Computed values

YCo2Ga2 (space group P4/nmm), (100) surface, 4.0 Å film; HSE06; DOS within ~0.2 eV of EF: 0.315 states/eV per atom
Nb4SiBi2, (100)-cut slab, about 10 Å thick (on the ordered crystal's own axes); PBEsol; DOS within ~0.2 eV of EF: 0.768 states/eV per atom